Calculated properties

* rhombohedral RuLaSr2O6 in R-3, #148, +3% biaxial strain in the (11-20) plane, other dimensions held: GGA-PBE average distance from each atom to its closest neighbor 2.161 angstrom, distance from oxygen to the closest atom in its first coordination shell 2.000 angstrom, maximum first-shell bond length around oxygen 2.015 angstrom
* cubic PdMg in Pm-3m, #221, on the lattice of MgAg: r²SCAN average distance from each atom to its closest neighbor 2.857 angstrom, average distance from the Pd site to its 8 nearest neighbors 2.857 angstrom
* W2S3Se, atomically thin sheet, +4% uniaxial strain along a shortest lattice vector, other dimensions held: GGA-PBE average distance from each atom to its closest neighbor 2.435 angstrom, thickness between the outermost atoms 3.258 angstrom, distance from selenium to the closest atom in its first coordination shell 2.543 angstrom, maximum first-shell bond length around selenium 2.565 angstrom
* SnPbO3 in Amm2, on the lattice of SnGeO3: LDA average distance from each atom to its closest neighbor 2.070 angstrom, average Pb-site bond length (first coordination sphere) 2.395 angstrom
* orthorhombic Pb2Zn3Ag3 in Pmm2, #25, on the lattice of Ag3Zn3Sn2: r²SCAN average distance from each atom to its closest neighbor 2.753 angstrom, average distance from the Pb site to its 12 nearest neighbors 3.102 angstrom
* orthorhombic hafnium germanate in Cmmm, #65, +5.4% shear strain between [001] and [100]: GGA-PBEsol average distance from each atom to its closest neighbor 1.941 angstrom, distance from oxygen to the closest atom in its first coordination shell 1.900 angstrom, maximum first-shell bond length around oxygen 2.100 angstrom
* HfZrSe2Te2, sheet, +1.2% biaxial strain in its plane: GGA-PBE average distance from each atom to its closest neighbor 2.761 angstrom, thickness between the outermost atoms 3.324 angstrom, distance from selenium to the closest atom in its first coordination shell 2.670 angstrom, maximum first-shell bond length around selenium 2.705 angstrom
* LiC in P63/mmc: GGA-PBEsol (remark: doubtful) average distance from each atom to its closest neighbor 1.961 angstrom, lattice constant a 3.594 angstrom, c-axis length 3.921 angstrom, closest interatomic contact involving lithium 1.961 angstrom
* trigonal BiAuSe2 in P3m1, #156, on the lattice of AuBiS2: PBE+D3(BJ) average distance from each atom to its closest neighbor 2.698 angstrom, average Se-site bond length (first coordination sphere) 2.731 angstrom
* molybdenum disulphide, atomically thin sheet, on the lattice of MoSe2: GGA-PBEsol average distance from each atom to its closest neighbor 2.422 angstrom, thickness between the outermost atoms 3.036 angstrom, average distance from the S site to its 3 nearest neighbors 2.422 angstrom
* La4YLuO9 in Cm, +1% biaxial strain in the (100) plane, other dimensions held: GGA-PBEsol average distance from each atom to its closest neighbor 2.301 angstrom, distance from yttrium to the closest atom in its first coordination shell 2.213 angstrom, maximum first-shell bond length around yttrium 2.257 angstrom
* rhombohedral TiFe2PbO6 in R3, #146, on the lattice of PbFe2SnO6: GGA-PBE average distance from each atom to its closest neighbor 2.009 angstrom, average distance from the Ti site to its 6 nearest neighbors 2.023 angstrom